* adsorbate-free Cu (111) facet, surface Cu atom (bonded to 9 Cu, and to In of the adsorbate; level with the adsorbate-free surface's top heavy atom; one of 3 alike) beside intact adsorbed InMe3, θ = 1.14 nm⁻²: r2SCAN+rVV10 (remark: at best metastable, as a reacted form is lower) smallest bonded Cu–Cu distance 2.50 Å, longest Cu–Cu bond 2.53 Å, Cu(surface)-In(adsorbate) bond distance 2.82 Å